* monoclinic Ni1 Pd2 Te4 [C2/m, no. 12], In atom occupying a Pd lattice site (InPd), 1/8 substitution: DFT-r2SCAN energy of substitution 0.60 eV
* rhombohedral Al1 F6 Ir1 [R-3, no. 148]: DFT-PBEsol calculated E<sub>gap</sub> 2.17 eV
* hexagonal Al1 Cu1 Zr1 [P-6m2, no. 187]: PET-MAD-S 1.6 (machine-learned potential) Hill shear modulus 58.27 GPa, VRH Young's modulus 147.7 GPa, elastic tensor component C<sub>11</sub> 183.7 GPa, elastic tensor component C<sub>12</sub> 70.24 GPa, elastic tensor component C<sub>13</sub> 77.76 GPa, elastic tensor component C<sub>33</sub> 139.6 GPa
* NiAg8 [I4/mmm]: rVV10 electronic DOS in a window of about ±0.4 eV centered on the Fermi energy 0.426 states/eV per atom
* orthorhombic Si3 Ti13 [Pmm2, no. 25], neutral Ti vacancy (VTi) (site 7 of 9), Si-rich limit, 32-atom supercell: SOGGA (remark: doubtful: it includes the strain energy of another functional's geometry) energy of formation 1.51 eV
* tetragonal Hf1 Mg1 Zn1 Zr1 [P4mm, no. 99]: DFT-HSE06 electronic DOS in a window of about ±0.2 eV centered on the Fermi energy 0.710 states/eV per atom, ⟨v<sub>F</sub>⟩ 3.594 10⁵ m/s
* Mn1 N1 Si1 Y1, slab cut parallel to the (100) plane, ~7 Å thick, indexed on the ordered crystal's axes: DFT (LDA) net spin moment 0.45 μB/atom
* sodalite-type Ca<sub>4</sub>Al<sub>6</sub>O<sub>13</sub>, Pb atom occupying an Al lattice site (PbAl), 1/12 substitution: mBJ (remark: doubtful) calculated largest gap near E<sub>F</sub> 3.183 eV
* trigonal Ir2 Rh1(0001) [P-3m1, no. 164], 6.6 Å slab: DFT-r2SCAN surface energy 2.46 J m-2
* rhombohedral Al3 Ga2 Zn3 [R-3m, no. 166]: DFT-HSE06 (remark: doubtful: it relaxed to a cell whose proportions differ from the given one's by over 8%) volume 16.2 Å^3/atom
* monoclinic Al2 Y8 Zn1 [C2/m, no. 12]: DFT-r2SCAN minimum interatomic distance 2.945 Å
* Mn2Fe5Co [P-6m2], (11-20) surface, 4.9 Å film: DFT-HSE06 (remark: doubtful: the cells may differ in a second way, such as a distortion that only some of them made, so their differences needn't come from the stated change) WF 3.68 eV
* trigonal Mo1 N6 Ta1 W4 [P3m1, no. 156], neutral W vacancy (VW) (site 1 of 4), relative to the pure elements, supercell of 48 atoms: DFT-PBEsol energy of formation 1.41 eV
* P1 Pt1 Ru1, slab cut parallel to the (110) plane, thickness ≈ 8 Å: DFT-HSE06 electronic DOS in a window of about ±0.2 eV centered on the Fermi energy 0.360 states/eV per atom
* monoclinic Ba1 Ga2 Ge1 Mn1 [P2/m, no. 10]: DFT-r2SCAN electronic DOS in a window of about ±0.4 eV centered on the Fermi energy 0.364 states/eV per atom
* PtCoO<sub>2</sub> delafossite: DFT-r2SCAN electronic DOS in a window of about ±0.4 eV centered on the Fermi energy 0.157 states/eV per atom
* PtAuAg2 [P-6m2]: DFT-r2SCAN electronic DOS in a window of about ±0.2 eV centered on the Fermi energy 0.328 states/eV per atom, ⟨v<sub>F</sub>⟩ 9.857 10⁵ m/s
* Ag1 Cu2, slab cut parallel to the (11-20) plane, t<sub>film</sub> ≈ 8 Å, surface ∥ parent {211}_cubic, outermost Ag → Rh: HISS (remark: doubtful) electronic DOS in a window of about ±0.2 eV centered on the Fermi energy 0.263 states/eV per atom
* trigonal I6 Li2 Re1 [P-31m, no. 162]: DFT-HSE06 (remark: not the ground state) calculated E<sub>gap</sub> 2.17 eV
* Zn2Al7 [P-31m], (10-10) surface, 4.2 Å film: DFT-PBEsol surface energy 1.09 J m-2
* rhombohedral Cu2 Pd1 Sn4 [R-3m, no. 166]: rMS-RPBEl (remark: doubtful: it includes the strain energy of another functional's geometry) ΔH<sub>f</sub> -0.19 eV/atom
* rhombohedral Au2 Cu1 Sr1 [R-3m, no. 166], Ni atom occupying a Cu lattice site (NiCu), 1/8 substitution: DFT-PBEsol electronic DOS in a window of about ±0.4 eV centered on the Fermi energy 0.368 states/eV per atom
* tetragonal Ag3 Cu1 In4 Te8 [P-4, no. 81], Bi atom occupying a Te lattice site (BiTe) (next to 1 Ag, 1 Cu and 2 In), 1/16 substitution: DFT-HSE06 calculated largest gap near E<sub>F</sub> 0.544 eV, calculated E<sub>gap</sub> (HOMO-LUMO) 0.000 eV
* tetragonal Cu1 Hf2 Pd1(1 1 0) [P4/mmm, no. 123], 4.6 Å slab: DFT-PBEsol surface energy 1.90 J m-2